compound  case  functional  remark  result
loss of one H atom from adsorbed CH3CH(CH3)OH to the Ir(111) surface, leaving CH3CH(CH3)O* and H*, at a PF3 precoverage of 2.9 per nm²  slab cell with a surface area of 1.03 nm²  RPBE//rev-vdW-DF2  any barrier to entering the layer is left out  transition-state level on the energy profile, with the gas-phase reactant as zero 1.02 eV
reaction RhCp(CO)2* → RhCp(CO)* + CO* on Rh(211) precovered with 11.2 H per nm²  slab cell with a surface area of 1.78 nm²  optB88-vdW//rev-vdW-DF2  the same calculation in rev-vdW-DF2 missed its lab check on clean surfaces' barriers  transition-state level on the energy profile, with the gas-phase reactant as zero -3.16 eV; transition-state destabilization relative to the clean surface, both energies referenced to the gas (positive = less stable) 1.32 eV
reaction Ru(cymene)(tmm)* → Ru(cyclo[C(CH(CH3)2)CHCHC(CH2)CHCH])(tmm)* + H* on Ru(0001) precovered with 7.5 CO per nm²  1.59 nm² cell, cymene: p-cymene, tmm: trimethylenemethane  rev-vdW-DF2  this method missed its lab check on clean surfaces' barriers; any barrier to entering the layer is left out  transition-state level on the energy profile, with the gas-phase reactant as zero -1.33 eV
reaction TiI4* → TiI3* + I* on Al-terminated γ-TiAl(110) precovered with 8.8 CH3 per nm²  slab cell with a surface area of 1.37 nm²  optB88-vdW//rev-vdW-DF2  the same calculation in rev-vdW-DF2 missed its lab check on clean surfaces' barriers; the layer has a lower arrangement that the search missed; the surface itself rearranges; counts from the reactant's rearranged layer; the search may have missed a lower arrangement of the layer; may include a further rebuilding of the surface; the layer is metastable; any barrier to entering the layer is left out; DFT didn't follow the whole path  transition-state level on the energy profile, with the gas-phase reactant as zero -0.40 eV
decomposition of adsorbed WOCl4 to adsorbed WCl4 and adsorbed O on silicon-terminated tetragonal WSi2(112) with 12.1 preadsorbed oxygen atoms per square nanometer  slab cell with a surface area of 1.24 nm²  optB88-vdW//rev-vdW-DF2  the same calculation in rev-vdW-DF2 missed its lab check on clean surfaces' barriers; the barrier may be far too high, as the path may not begin at the reactant's lowest pose; the surface itself rearranges; the layer rearranges into a higher form than its reference, and a lower one may exist; may include a further rebuilding of the surface  transition-state level on the energy profile, with the gas-phase reactant as zero 0.67 eV
the reaction Co(iPr-dad)2* → Co(CH3CH(CH3)NCHCNCH(CH3)CH3)(iPr-dad)* + H* on Si-terminated CoSi2(111) precovered with 0.7 iPr-dad per nm²  1.49 nm² cell, iPr-dad: 1,4-diisopropyl-1,4-diazabutadiene  r²SCAN+rVV10//rev-vdW-DF2  the same calculation in rev-vdW-DF2 missed its lab check on clean surfaces' barriers; any barrier to entering the layer is left out  transition-state level on the energy profile, with the gas-phase reactant as zero -0.16 eV
the reaction Cu(Me-amd)* → Cu* + Me-amd* on Al-terminated θ-CuAl2(001) precovered with 6.8 CH3 per nm²  1.46 nm² cell, Me-amd: N,N'-dimethylacetamidinate  optB88-vdW//rev-vdW-DF2  the same calculation in rev-vdW-DF2 missed its lab check on clean surfaces' barriers; the saddle has no imaginary mode on a rigid slab; the surface itself rearranges; the layer rearranges into a higher form than its reference, and a lower one may exist  transition-state level on the energy profile, with the gas-phase reactant as zero -3.39 eV
reaction Co(acac)3* → Co(CH3C(O)CHC(CH2)O)(acac)2* + H* on Co/Si-terminated CoSi(100) precovered with 1.9 N(CH3)2 per nm²  1.56 nm² cell, acac: acetylacetonate  RPBE//rev-vdW-DF2  any barrier to entering the layer is left out  transition-state level on the energy profile, with the gas-phase reactant as zero 3.18 eV
reaction Ni(tmeda)Cl2* → Ni(CH3N(CH2)CH2CH2N(CH3)CH3)Cl2* + H* on Ni/Si-terminated NiSi(111) precovered with 7.8 Ni per nm²  1.54 nm² cell, tmeda: tetramethylethylenediamine  rev-vdW-DF2  this method missed its lab check on clean surfaces' barriers  transition-state level on the energy profile, with the gas-phase reactant as zero -1.70 eV
N2H4(a) → NH2NH(a) + H(a) on the Mo(110) surface with a preadsorbed chlorine density of 5.3 atoms/nm²  slab cell with a surface area of 1.12 nm²  RPBE//rev-vdW-DF2  the layer rearranges into a higher form than its reference, and a lower one may exist; any barrier to entering the layer is left out  transition-state level on the energy profile, with the gas-phase reactant as zero 0.27 eV
F loss from adsorbed IrF6 to give IrF5* and F* on the Al/Ir termination of IrAl(110) after preadsorption of 6.8 CH3/nm²  slab cell with a surface area of 1.02 nm²  r²SCAN+rVV10//rev-vdW-DF2  the same calculation in rev-vdW-DF2 missed its lab check on clean surfaces' barriers; the saddle has no imaginary mode on a rigid slab; any barrier to entering the layer is left out  transition-state level on the energy profile, with the gas-phase reactant as zero -4.24 eV
elementary step RuH2(PF3)4* ⟶ RuH2(PF3)3* + PF3* on RuAl(100) (Al termination) precovered with 4.3 C2H5/nm²  slab cell with a surface area of 1.61 nm²  r²SCAN+rVV10//rev-vdW-DF2  the same calculation in rev-vdW-DF2 missed its lab check on clean surfaces' barriers; the barrier may be too high, as the path starts above the reactants' lowest state  transition-state level on the energy profile, with the gas-phase reactant as zero 0.90 eV
cleavage of SiHCl3* into SiHCl2* and Cl* on CsCl-structured RuSi(110) with Ru/Si termination and 12.3 preadsorbed O per nm²  slab cell with a surface area of 0.97 nm²  optB88-vdW//rev-vdW-DF2  the same calculation in rev-vdW-DF2 missed its lab check on clean surfaces' barriers; the layer has a lower arrangement that the search missed; the barrier may be too high, as the path starts above the reactants' lowest state; the surface itself rearranges; counts from the reactant's rearranged layer; the top may be too high, as its layer is in a higher form than the reactant's; the search may have missed a lower arrangement of the layer; may include a further rebuilding of the surface  transition-state level on the energy profile, with the gas-phase reactant as zero 2.44 eV
adsorbed AlI3 → adsorbed AlI2 + adsorbed I on Al/Sc-terminated Al3Sc(111) bearing 2.5 Me-amd ligands per nm²  2.03 nm² cell, Me-amd: N,N'-dimethylacetamidinate  optB88-vdW//rev-vdW-DF2  the same calculation in rev-vdW-DF2 missed its lab check on clean surfaces' barriers  transition-state level on the energy profile, with the gas-phase reactant as zero -1.98 eV
the reaction Al(CH3)3* → Al(CH3)2* + CH3* on Al/Ni-terminated NiAl(110) precovered with 2.4 dmap per nm²  1.64 nm² cell, dmap: 1-dimethylamino-2-propoxide  r²SCAN+rVV10//rev-vdW-DF2  the same calculation in rev-vdW-DF2 missed its lab check on clean surfaces' barriers; the layer has a lower arrangement that the search missed; the saddle has no imaginary mode on a rigid slab; any barrier to entering the layer is left out  transition-state level on the energy profile, with the gas-phase reactant as zero -0.35 eV
reaction MoOCl4* → MoOCl3* + Cl* on Si-terminated tetragonal MoSi2(112) precovered with 6.5 CH3 per nm²  slab cell with a surface area of 1.24 nm²  r²SCAN+rVV10//rev-vdW-DF2  the same calculation in rev-vdW-DF2 missed its lab check on clean surfaces' barriers; the layer has a lower arrangement that the search missed; the barrier may be too high, as the path starts above the reactants' lowest state; the surface itself rearranges; the layer rearranges into a higher form than its reference, and a lower one may exist; may include a further rebuilding of the surface; any barrier to entering the layer is left out  transition-state level on the energy profile, with the gas-phase reactant as zero -1.17 eV